First-principles data

crystal  symmetry  system  functional  remark  net spin magnetic moment per cell [μB]  maximum site-projected spin moment [μB]
InNbO4  P2/c  W substituting for Nb, 1 in 4  DFT-PBEsol  -  0.962  0.216
2H-WSe2  P63/mmc  neutral W vacancy, under +0.8% of biaxial strain in the (0001) plane, 24-atom cell  SCAN  -  1.982  0.268
wurtzite BeO  -  neutral Be vacancy, 36-atom cell  DFT (LDA)  -  2  0.385
CaMgAsBr  Pmm2, No. 25  neutral As vacancy, 32-atom cell  DFT-PBE  -  0.998  0.042
rhombohedral LaOF  R-3m  neutral F vacancy, 24-atom cell  DFT-r2SCAN  -  1  0.045
In2Ga2PAs3  R3m, No. 160  Ge incorporated on the As sublattice (next to 1 Ga and 3 In), 16.7% Ge  DFT-r2SCAN  doubtful  0.307  0.111
NaLi3H4  Pm-3m, No. 221  Hg incorporated on the Na sublattice, 1 in 8  LAK  -  1  0.346
Mg3Zn3Se5O  R3, No. 146  neutral Zn vacancy (site 1 of 3), 24-atom cell  PBE+D3  doubtful: the moment doesn't fit the electron count, so bands are partly filled on this k-mesh  1.483  0.439